DFT results

the RPA on a reaction (on r2SCAN's orbitals) predicts that Bi2 Mg1 Te4 [R3̄m] has a RPA reaction energy for release of solid tellurium of 0.33 eV per Te atom. the RPA on a reaction (on r2SCAN's orbitals) predicts that NaAsTe2 [C2] has a RPA reaction energy for release of solid tellurium of 0.03 eV per Te atom. the RPA on a reaction (on r2SCAN's orbitals) predicts that Ga2 Sr1 Te4 [Cccm] has a RPA reaction energy for release of solid tellurium of 0.45 eV per Te atom.